{"formula": "DyLi₂Pb", "sg": "Fm-3m", "xc": "MACE-MPA-0 (machine-learned potential)", "longitudinal sound velocity vl (polycrystalline) [km s⁻¹]": 2.790, "polycrystalline shear wave velocity [km s⁻¹]": 1.838, "Debye temperature from elastic wave velocities [K]": 221.0}
{"formula": "Ni₇Zn", "sg": "Fm-3m", "xc": "MACE-MPA-0 (machine-learned potential)", "longitudinal sound velocity vl (polycrystalline) [km s⁻¹]": 5.795, "polycrystalline shear wave velocity [km s⁻¹]": 3.037, "Debye temperature from elastic wave velocities [K]": 452.7}
{"formula": "LuPt2Ni", "sg": "P4/mmm", "xc": "BEEF-vdW", "longitudinal sound velocity vl (polycrystalline) [km s⁻¹]": 3.957, "polycrystalline shear wave velocity [km s⁻¹]": 2.128, "Debye temperature from elastic wave velocities [K]": 278.4}
{"formula": "Ga₄Al₃P₄As₃", "sg": "Imm2", "xc": "r2SCAN meta-GGA", "longitudinal sound velocity vl (polycrystalline) [km s⁻¹]": 6.188, "polycrystalline shear wave velocity [km s⁻¹]": 3.605, "Debye temperature from elastic wave velocities [K]": 428.8}
{"formula": "TaMo", "sg": "Fd-3m", "case": "using the WMo cell parameters", "xc": "PET-OMat-S (machine-learned potential)", "longitudinal sound velocity vl (polycrystalline) [km s⁻¹]": 5.197, "polycrystalline shear wave velocity [km s⁻¹]": 2.353, "Debye temperature from elastic wave velocities [K]": 313.6}
{"formula": "ZrIrCo₄", "sg": "F-43m", "xc": "DFT (PBEsol)", "longitudinal sound velocity vl (polycrystalline) [km s⁻¹]": 5.596, "polycrystalline shear wave velocity [km s⁻¹]": 2.861, "Debye temperature from elastic wave velocities [K]": 411.6}
{"formula": "Sc₂AsSb", "sg": "R-3m", "xc": "DFT (PBEsol)", "longitudinal sound velocity vl (polycrystalline) [km s⁻¹]": 5.103, "polycrystalline shear wave velocity [km s⁻¹]": 2.860, "Debye temperature from elastic wave velocities [K]": 337.8}
{"formula": "NbCr₄Al₃", "sg": "P4/mmm", "xc": "r2SCAN meta-GGA", "longitudinal sound velocity vl (polycrystalline) [km s⁻¹]": 6.891, "polycrystalline shear wave velocity [km s⁻¹]": 4.181, "Debye temperature from elastic wave velocities [K]": 565.2}